Calculated properties

crystal, symmetry, case, method, remark, result
zinc blende GaAs, -, "arsenic–gallium divacancy, spin-1/2 center with charge +1, near-Cs symmetry", PBEsol on HSE06 geometries, sensitive to the k-mesh, net unpaired spin on all arsenic atoms combined 0.82 electrons; net unpaired spin on all gallium atoms combined 0.17 electrons
alpha-quartz SiO2, P3221, "As on Si's site next to As on Si's site, charge +1, spin 1/2, about C1 symmetry", DD-PBE0 on HSE06 geometries, this charge is never the stable one, net unpaired spin on all arsenic atoms combined 0.39 electrons; net unpaired spin on all oxygen atoms combined 0.60 electrons; net unpaired spin on all silicon atoms combined 0.01 electrons